{"compound": "Al11 Cu5", "space_group": "P4mm", "method": "DFT-r2SCAN", "electronic density of states near the Fermi level (within about 0.4 eV) [states/eV per atom]": 0.327}
{"compound": "Al4 La2 Pt3 Sn1", "space_group": "P-4m2", "system": "Ge_{Sn} defect, 1 in every 4 substituted", "method": "HSEsol", "electronic density of states near the Fermi level (within about 0.4 eV) [states/eV per atom]": 0.477}
{"compound": "A15 V3Al", "system": "As_{Al} defect, 1 in every 8 substituted", "method": "DFT-r2SCAN", "electronic density of states near the Fermi level (within about 0.4 eV) [states/eV per atom]": 1.198, "electron spin polarization in an energy window around EF [%]": -15.36, "M_tot per cell [Bohr magnetons]": 12.06, "largest on-site spin moment [Bohr magnetons]": 0.441}
{"compound": "Hg1 Ir2 O6", "space_group": "P-31m", "method": "DFT-PBEsol", "electronic density of states near the Fermi level (within about 0.4 eV) [states/eV per atom]": 0.709, "largest on-site spin moment [Bohr magnetons]": 0.002, "electron spin polarization in an energy window around EF [%]": 0.03}